First-principles data

RbAu2PS4 in I222 | r²SCAN+rVV10 | energy separation between the two highest valence bands 0.56 eV